DFT results

optB88-vdW run on Ti2TaRe3 (P3m1, No. 156) finished: calculated bandgap = 0.00 eV
GGA-PBEsol run on Y3PtNi2 (P4/mmm, No. 123) (remark: without LO-TO splitting) finished: maximum zone-center phonon frequency (no LO-TO splitting) = 190 cm⁻¹
GGA-PBEsol run on Li2Al2SiGe (P-4m2) finished: arithmetic mean of the Voigt and Reuss shear moduli = 52.34 GPa, Young's modulus E in the Hill approximation = 123.1 GPa, highest zone-center phonon frequency of the computed cell = 409.4 cm⁻¹, ΔE_mix vs. F-43m LiAlGe and F-43m LiAlSi = -0.454 meV/atom, Poisson's ratio νH in the Hill approximation = 0.176, longitudinal sound velocity vl (polycrystalline) = 7.031 km s⁻¹
LDA (VWN) run on BaCd2AgSi (I4mm, No. 107) finished: DOS within ~0.2 eV of EF = 0.377 states/eV per atom
r2SCAN+D3(BJ) run on NbTaS3Te (P3m1, No. 156), using the NbVS3Te cell parameters finished: DOS within ~0.2 eV of EF = 0.896 states/eV per atom
PET-OMAD-S (machine-learned potential) run on NbWTiC3 (Cm, No. 8) finished: lowest ω_opt(Γ) (< 0 if imaginary) = 180.9 cm⁻¹
GGA-PBEsol run on NaKSe (R-3m, No. 166) (remark: doubtful: two programs disagree under PBEsol) finished: lowest ω_opt(Γ) (< 0 if imaginary) = -80.17 cm⁻¹
GGA-PBEsol run on Ru4NiAl5 (P4/mmm, No. 123) finished: DOS within ~0.2 eV of EF = 0.634 states/eV per atom, arithmetic mean of the Voigt and Reuss shear moduli = 109.1 GPa, Young's modulus E in the Hill approximation = 278.7 GPa, elastic constant C11 = 315.3 GPa, elastic constant C12 = 157.6 GPa, elastic constant C13 = 147.9 GPa
WC run on LiVTe2 (P6_3/mmc, No. 194), under biaxial strain of +1% in the (0001) plane finished: calculated minimum vertical band gap = 0.495 eV
GGA-PBEsol run on CsLiZnS2 (C2/c) finished: orientationally averaged electronic relative permittivity εr,∞ = 4.739, long-wavelength index of refraction (isotropic average) = 2.177
vdW-DF run on Mg2AsH (R-3m, No. 166) finished: lowest ω_opt(Γ) (< 0 if imaginary) = 205.9 cm⁻¹
PET-MAD-S 1.6 (machine-learned potential) run on Ta3Nb5Au2 (Amm2, No. 38), 4 GPa finished: V/N = 17.4 Å3/atom
r²SCAN run on In3Al2As4Sb (R3m, No. 160) finished: ΔEf = -0.39 eV/atom
PBEsol+DMFT run on VCr2Rh9 (P-3m1, No. 164) finished: calculated bandgap = 0.00 eV
LDA run on AgSnGaF6 (P3, No. 143) finished: calculated minimum vertical band gap = 3.422 eV
HSE run on Ba3Ca (P-6m2) finished: V/N = 61.5 Å3/atom